DFT results

| compound | system | functional | remark | C_Q (e²qQ/h) of ⁷¹Ga [MHz] | quadrupolar asymmetry parameter ηQ |
|---|---|---|---|---|---|
| non-crystalline Ga-Zn oxide of metal composition Ga:Zn = 1:1 | Ga atom (bonded to 4 O; 3.52 Å from the defect) at an O vacancy (charge 0; the missing O was bonded to 2 Ga and 1 Zn; nearest metals Ga at 1.4 Å, Zn at 1.8 Å, Ga at 2.0 Å, Zn at 3.1 Å and Zn at 3.2 Å) | r2SCAN | such values missed their lab check; a learned potential made the glass; the sign means little, as η is near 1 | 16.5 | 0.98 |